compound; functional; length of the Zr-Ge bond to the dissociating ligand before dissociation [angstrom]; cumulative Wiberg-Mayer bond order of the leaving ligand to the remaining fragment; compliance-based force constant of the bond that breaks [N/m]; q_Bader(leaving ligand) in the reactant [e]; electronic dissociation energy to unrelaxed fragments [kJ mol⁻¹]
gas-phase reaction Zr(GeH3)Cl3 → ZrCl3 + GeH3; PBE0-D3(BJ); 2.737; 0.91; 113; -0.34; 244